DFT results

We ran r2SCAN, with a core hole on AlKS4Si (space group I222) (element: S) and found that its mean S 2p3/2 binding energy with a core hole is 160.91 eV and its range of the S 2p3/2 binding energies over the sites is 0.00 eV.